First-principles data

monoclinic Cs$_{2}$Li$_{3}$Br$_{5}$ (010) (C2/m) (8.7 Å thick) was studied in GGA-PBEsol, where its CBM depth below vacuum equals 1.77 eV. Within r²SCAN+D3(BJ), a sheet of tetragonal BiOBr (layer count 3) is found to have a CBM depth below vacuum of 4.81 eV. Within r²SCAN+D3(BJ)-ATM, the (100) surface of Sr2ZnWO6 (I4/m) (11.1 Å film) is found to have a CBM depth below vacuum of 3.08 eV. Within PBEsol+D3, tetragonal Ga$_{2}$GeS (110) (I$\bar{4}$2d) (4.0 Å thick) is found to have a CBM depth below vacuum of 3.65 eV. Within HSE12, the (001) surface of NbGaF6 (Fm-3m) (13.4 Å film) is found to have a CBM depth below vacuum of 3.98 eV. Within rVV10, a sheet of Hf3S4SeTe (Cm) (1 layer) is found to have a CBM depth below vacuum of 5.03 eV. Within r²SCAN+D3(BJ), Mo incorporated on the W sublattice (6-fold site) in a sheet of WSTe (1/12 substitution) is found to have a CBM depth below vacuum of 3.78 eV. A sheet of AsP3 (Cm) (3 layers) was studied in DFT-LDA (remark: doubtful), where its CBM depth below vacuum equals 5.19 eV.